Simulation summary

crystal; symmetry; system; theory; formation energy from the elements [eV/atom]; measured
EuNi4Cu; P-6m2, No. 187; -; r2SCAN; -0.12; -
IrOsO4; I41md; -; r2SCAN; -1.02; -
CaVF5; C2/c; -; PBE; -3.32; -
CsLiMn2As2; P4/nmm, No. 129; -; r²SCAN+rVV10; -0.68; -
GdO; Fm-3m, No. 225; -; r2SCAN; -2.96; -
Ti2VB6; P6/mmm, No. 191; -; PBE; -0.96; -
AuSiAs; Cc, No. 9; -; r²SCAN+rVV10; -0.16; -
cubic inverse perovskite Ca3GeO; -; -; PBE; -1.56; -
CsAgO; I4/mmm; -; r2SCAN; -0.87; -
Nd2Hf2O7 pyrochlore; -; -; r2SCAN; -3.80; -
YSi; Fm-3m, No. 225; -; PBE; -0.48; YSi (Cmcm): formation enthalpy -135 kJ/mol (298 K)
BaPt3CuAu; P-6m2, No. 187; -; r2SCAN; -0.54; -
LaGdO3; P21/c, No. 14; -; r2SCAN; -3.67; -
YCoIr2B2; Cmmm, No. 65; without spin polarization; r2SCAN; -0.67; -
CaPbF6; Cmcm, No. 63; -; HSE06; -2.75; -
CsInO2; R-3m, No. 166; -; r²SCAN+rVV10; -1.72; -
Ti9V3Ga4; R32; -; PBEsol; -0.29; -
KMo2Se4; Pmm2, No. 25; -; r2SCAN; -0.80; -
K2NaInP2; Ibam, No. 72; -; HSE06; -0.50; -
TiMn6Ge6; Immm, No. 71; -; PBE; -0.22; -
delta-LiAlO2; -; -; PBE; -2.67; LiAlO2 (phase not stated): formation enthalpy -1188.7 kJ/mol (298 K)
BaCuScS3; Cmcm, No. 63; -; r²SCAN+rVV10; -1.92; -
CaMnSb2; Pnma, No. 62; -; r2SCAN; -0.69; -
La2YBC3; P4/mmm, No. 123; -; r2SCAN; -0.41; -